formula & space group & system & functional & remark & result \\
\hline
Pb4Zr3TiO12 & Cm & - & r2SCAN & - & formation energy relative to the convex hull 34 meV/atom; energy of cohesion 6.02 eV per atom; theoretical density 7.82 g/cm3; formation energy with SOC -2.598 eV per atom \\
PbSb2O6-type SrSb2O6(10-10) slab & P-31m & terminated by half a plane of SrO2, with Sb beneath, from the bulk band edges & HSE06 & - & conduction band minimum below the vacuum level 3.1 eV \\
Y3Ga5O12 & Ia-3d & F_O defect & HSE06 & further charges may be stable & transition level (+/−) above E_v 5.22 eV; transition level (+/−) below E_c 0.12 eV \\
pyrochlore La2Hf2O7 & Fd-3m & H_i defect, in the growth limit that most favours this defect & r2SCAN with HSE06 band edges & - & defect formation energy ΔH_D,q (q = +1, E_F = E_V) -1.89 eV; defect formation energy ΔH_D,q (q = -1, E_F = E_V) 5.10 eV \\
Sr2TiO(PO4)2 & Cc & Ho_Sr defect, Wyckoff site 4a, (x, y, z) = (0, 0.38, 0.5), atomic chemical potentials minimizing the defect formation energy & r2SCAN with HSE06 band edges & further charges may be stable & formation energy with the Fermi level at midgap -0.63 eV \\
LiBH4·H2O(010) slab & P2_1/c & terminated by 2 H, with O beneath, from the bulk band edges & HSE06 & - & ionization potential 8.2 eV \\
rutile SnO2 & P4_2/mnm & Sb_Sn–V_Sn pair & r2SCAN & the host may rearrange around Sb_Sn–v_Sn(0); Sb_Sn–v_Sn can rearrange into a lower defect; the host may rearrange around v_Sn(-1); v_Sn can rearrange into a lower defect & E_b for (Sb_Sn-V_Sn)⁰ formed from Sb_Sn⁺ + V_Sn⁻ (positive = bound) 1.10 eV \\
Sn4P3 & R-3m & - & r2SCAN & - & heat of formation 0.0 eV per atom \\
CsCuS4 & P212121 & N on S's site, site 4a at 0.15 0.36 0.85 & r2SCAN+rVV10 with HSE06 band edges & - & E_ZPL (hole capture, initial charge -1) 1.64 eV; relaxation energy for hole capture in charge state -1 0.52 eV; average phonon energy ⟨ħω⟩ for hole trapping at a defect of charge -1 34 meV; Huang–Rhys factor (lower bound) for hole capture in the -1 charge state 15.0; classical NMP hole-capture barrier (initial charge state -1) 0.61 eV; vertical emission energy for radiative hole capture by the -1 state 1.12 eV \\
wurtz-stannite Cu2CdSiSe4 & - & N_Se defect, Wyckoff site 2a, (x, y, z) = (0, 0.29, 0.16), atomic chemical potentials minimizing the defect formation energy & r2SCAN with HSE06 band edges & further charges may be stable & formation energy with the Fermi level at midgap 2.58 eV \\
ordered GeSe0.75S0.25 & P-1 & Zr_Ge defect, 2i site, fractional coordinates 0.24, 0.62, 0.62, growth regime where this defect forms most readily & r2SCAN+rVV10 with HSE06 band edges & further charges may be stable & defect formation energy ΔH_D,q (q = +2, E_F = E_V) 1.10 eV; defect formation energy ΔH_D,q (q = +1, E_F = E_V) 1.65 eV \\
wolframite-type ScTaO4 & P2/c & Ta_i defect & r2SCAN with HSE06 band edges & - & double acceptor level (−/2−) above E_v 5.24 eV; double acceptor level (−/2−) below E_c 0.57 eV; triple acceptor level (2−/3−) above E_v 5.35 eV; triple acceptor level (2−/3−) below E_c 0.45 eV \\